Simulation summary

r²SCAN+rVV10 run on AlBP2 (P-3m1) finished: theoretical band gap = 0.00 eV
LDA run on hafnium zirconium selenide (HfZrSe₄) (C2/m), ε_biax = +1% in the (100) plane (remark: doubtful: the gap is so narrow that the bands may be crossed or inverted) finished: theoretical band gap = 0.06 eV
GW (G0W0 from PBE) run on Ga₂AlSbAs₂ (Cm), ε_biax = +2% in the (001) plane finished: theoretical band gap = 1.09 eV
GGA-PBEsol run on Ta-W-Co compound TaWCo₆ (P6̄m2), ε_biax = -3.6% in the (112̄0) plane finished: theoretical band gap = 0.00 eV
PBE+D3(BJ) run on ZnSiO₃ (zinc metasilicate) (R32), +3.6% uniaxial deformation along [0001], cell otherwise fixed finished: theoretical band gap = 2.67 eV
LDA+SOC run on TaWTe4, sheet, -2% biaxial strain in its plane finished: theoretical band gap = 0.00 eV
HSE run on LaScAl2O6 (I-42m) finished: theoretical band gap = 4.70 eV
GW (G0W0 from LDA) run on h-ScN (P63/mmc) finished: theoretical band gap = 1.60 eV [experimental value: ScN (Fm-3m): band gap 0.9 eV]
LAK run on V₂SeS (Imm2) finished: theoretical band gap = 0.00 eV
HSEsol run on modified-fluorite ruthenium oxide, at 6 GPa finished: theoretical band gap = 0.00 eV [experimental value: RuO2 (rutile, P42/mnm) at ambient pressure: band gap 0 eV (metallic, no gap)]
r²SCAN run on CuPt-ordered InGaSb₂, +1% axial strain in the [0001] direction finished: theoretical band gap = 0.00 eV [experimental value: unstrained Ga0.5In0.5Sb (alloy, F-43m): band gap 0.34 eV]
HSE06@PBE run on In2PAs (P-4m2) finished: theoretical band gap = 0.77 eV
LDA run on zinc-blende GaP (F-43m) finished: theoretical band gap = 1.43 eV [experimental value: band gap 2.26 eV (approximate)]
r²SCAN run on Mn-Fe-Pt-Co compound MnFePtCo₅ (Pmmm), -3.6% axial strain in the [001] direction finished: theoretical band gap = 0.00 eV
r²SCAN+D3(BJ) run on trigonal elemental selenium, +2% axial strain in the [112̄0] direction finished: theoretical band gap = 1.15 eV [experimental value: unstrained Se (P3121): band gap 1.8 eV (0 K)]
HSE06@PBE run on Cd₈SSe₇ (Pm), shear strain of +2.25% between the [100] and [001] directions finished: theoretical band gap = 1.49 eV
GW (G0W0 from PBE) run on CuAu-ordered GaAlN₂ (P4̄m2) finished: theoretical band gap = 4.31 eV
r²SCAN run on Hf₃TaS₃Se₅, freestanding sheet, in-plane ε_xx = ε_yy = +2% finished: theoretical band gap = 0.00 eV
GW (G0W0 from PBE) run on AuScO2 (P63/mmc) (remark: doubtful: the step to a band edge, which was taken from another method's bands, may not hold here) finished: theoretical band gap = 3.19 eV
GGA-PBE run on CaF2-type nickel disilicide, -2.25% uniaxial deformation along [110], cell otherwise fixed finished: theoretical band gap = 0.00 eV
r²SCAN run on K₃P (tripotassium phosphide) (P6₃/mmc) finished: theoretical band gap = 0.61 eV
WC run on Fe4Co5Ni (P4/mmm) finished: theoretical band gap = 0.00 eV
MS2 run on Ti-Ta-Nb-Ru compound TiTa₂Nb₂Ru₅ (P4/mmm), at 5 GPa finished: theoretical band gap = 0.00 eV
SCAN run on platinum zinc oxide (PtZnO₂) (P4/nmm), ε_biax = -0.75% in the (001) plane finished: theoretical band gap = 1.22 eV